crystal & space group & case & method & result \\
\hline
Y2Te2Se & R-3m & - & r2SCAN+rVV10 & ρ 5.31 g/cm3; energy relative to the most stable decomposition products 102 meV/atom; cohesion energy 5.02 eV atom⁻¹ \\
Ag$_2$SiS$_3$ & P2$_1$/c, #14 & - & HSE06 & volume 22.1 A^3/atom \\
Zr$_4$SiC$_3$ & P6$_3$/mmc, #194 & point defect H$_\text{i}$ & r²SCAN & binding energy of a single interstitial H atom -0.17 eV; volume occupied by a single inserted H atom 1.4 Å^3; change in total magnetization of the cell upon insertion of one H atom 0.00 μ_B \\
Gd2W3O12 & Pbcn & - & HSE06 & calculated smallest direct gap 6.24 eV; calculated band gap with SOC 6.15 eV \\
BiIn$_{16}$As$_{15}$ & I$\bar{4}$3m, #217 & - & HSEsol & formation energy per atom -0.31 eV atom⁻¹ \\
La$_2$Ba$_2$Se$_5$ & Cmce, #64 & - & r²SCAN & clamped-ion permittivity ε$_∞$ computed with the r2SCAN functional 6.42 \\
In$_2$Ti$_4$CN & P$\bar{3}$m1, #164 & (10$\bar{1}$1) face & r²SCAN & surface energy per unit area 1.88 J/m2 \\
SnBa$_4$S$_5$ & I4, #79 & - & r2SCAN+rVV10 & compression modulus 44 GPa \\
MgMo2O7 & P21/c & (001) surface & r²SCAN & surface energy per unit area 0.21 J/m2 \\
IrRuPr$_2$Si$_2$ & P$\bar{4}$m2, #115 & (001) face & RPBE & RPBE ΔE$_{ads}$(*H) -0.106 eV; E$_{ads}$ of CO (RPBE) -1.06 eV; E$_{ads}$(H) − E$_{ads}$(CO) (RPBE) 0.95 eV \\
CuTeSe & P2$_1$3, #198 & (201) face & r2SCAN+rVV10 & vacuum work function 5.12 eV \\
Bi$_2$LaLi$_2$Na & P$\bar{3}$m1, #164 & point defect Co$_\text{i}$ & the study of a defect (r2SCAN+rVV10, against HSE06's band edges) & defect formation energy (DFE) with E$_F$ at the center of the band gap, under defect-favoring growth conditions 1.81 eV; interstitial formation energy at mid-gap (elemental reference) 1.81 eV \\